Calculated properties

Crystal  Space group  Case  Method  Remark  Result
Ti$_{3}$SiC$_{2}$  #194  Sn diffusion by exchange with a vacancy, on Si's site, paired with a vacancy of Si  r2SCAN meta-GGA  not checked against measurements  solute-vacancy binding energy (positive if they attract) 0.00 eV
gaseous BMe2Ph  -  name: dimethyl(phenyl)borane  binary-encounter-Bethe (BEB) theory on G0W0 levels//ωB97X-D3(BJ)  this method missed its lab check  peak total electron-impact ionization cross section 22.7 Å²